Calculated properties

1. SrAsF [No. 63]: hybrid DFT (HSE06) volume 20.9 A^3/atom
2. KCuSiC [P4mm]: DFT (r2SCAN) volume 28.1 A^3/atom
3. BaSr3S2H4 [No. 8]: DFT (PBEsol) volume 21.5 A^3/atom
4. Al3GaNPAs2 [No. 8]: DFT (r2SCAN) volume 18.5 A^3/atom
5. Ta2Nb9 [No. 12]: DFT-LDA volume 17.2 A^3/atom
6. CuCdGaS3 [Cm]: DFT (r2SCAN) volume 20.7 A^3/atom
7. Ca2ScSbO6 [No. 14]: hybrid DFT (HSE06) volume 12.1 A^3/atom
8. Sc2SbS [Pnma]: PET-MAD-S 1.6 (machine-learned potential) volume 22.0 A^3/atom
9. Cd3HgBeSTe4 [No. 6]: DFT (PBEsol) volume 29.8 A^3/atom
10. YBiO2Se [No. 63]: DFT (PBEsol) volume 17.6 A^3/atom
11. TaCrP [No. 189]: PET-OMat-S (machine-learned potential) volume 13.2 A^3/atom
12. Sc8CoAu5Cu2 [No. 139]: PET-OMat-S (machine-learned potential) volume 18.6 A^3/atom